Task: estimate the r²SCAN+rVV10 result for a neutral selenium vacancy in ordered Mg0.5Hg0.5Se (space group Pmn21, No. 31).
Answer: total magnetic moment difference (cell with one vacancy minus perfect cell) 0.00 Bohr magnetons

Q: What does r2SCAN give for a neutral chromium vacancy in B2CrO6Y (space group R-3, No. 148)?
A: The total magnetic moment difference (cell with one vacancy minus perfect cell) is 3.07 Bohr magnetons.

Q: What does r2SCAN give for interstitial boron in hcp nickel (space group P63/mmc, No. 194)?
A: The B binding energy (one added atom) is -0.31 eV, the change in cell volume induced by one extra boron atom is 8.4 Å^3 and the change in total magnetic moment of the cell on adding one B atom is -2.09 Bohr magnetons.

Task: estimate the r²SCAN+rVV10 result for BeHg2Te3 (space group Cmc21, No. 36).
Answer: hydrogenic donor ionization energy ED 4.2 meV, orbit radius of a donor electron in the hydrogenic model 107.1 Å and static permittivity εs in the screened Coulomb potential of a point charge 15.9

Q: What does r2SCAN give for the (10-14) surface of Ca2YBiO6 (space group R3) (remark: may be polar)?
A: The surface formation energy is 1.30 J m⁻².

Task: estimate the r2SCAN result for AlCa7Mo8O32 (space group P1, No. 1).
Answer: bulk modulus B 76 GPa

Task: estimate the r2SCAN result for AgCdCuSe4Sn (space group I-4, No. 82).
Answer: modulus of rigidity (G) 17 GPa and Young's modulus 46 GPa

Q: What does r2SCAN give for a (001)-oriented surface of Pt3Sc2Sr (space group P4/mmm, No. 123)?
A: The surface formation energy is 0.77 J m⁻².

Q: What does r2SCAN give for AlLu3O6 (space group R-3, No. 148)?
A: The ρ is 8.71 g/cm^3, the energy relative to competing phases is 33 meV per atom and the crystal binding energy relative to isolated atoms is 7.07 eV atom⁻¹.

Task: estimate the r2SCAN result for the (121) surface of HoScO3 (space group Pnma) (remark: 4f levels left out).
Answer: IP 6.46 eV

Task: estimate the r2SCAN result for cubic lanthanum titanium trioxide (space group Pm-3m, No. 221).
Answer: modulus of rigidity (G) 71 GPa and Young's modulus 191 GPa

Task: estimate the B3LYP result for Hf3O8Sr2 (space group C2/m, No. 12).
Answer: volume 15.6 Å³/atom

Task: estimate the r2SCAN result for AsBaPt5 (space group P4/mmm, No. 123).
Answer: net spin moment 0.00 μB per atom

Task: estimate the r2SCAN result for Na2ZnSnS4 (space group I-4).
Answer: hydrogenic donor ionization energy ED 100.7 meV, orbit radius of a donor electron in the hydrogenic model 9.6 Å and static permittivity εs in the screened Coulomb potential of a point charge 7.6

Q: What does HSE06 with spin-orbit coupling give for Ag2BeSiTe4 (space group I-4, No. 82)?
A: The ΔEg (smallest vertical gap minus band gap, HSE06 with SOC) is 0.15 eV and the HSE06 band gap reduction due to spin-orbit coupling is 0.20 eV.

Task: estimate the r2SCAN result for TaMnIr2 (space group I4/mmm).
Answer: net spin moment 0.00 μB per atom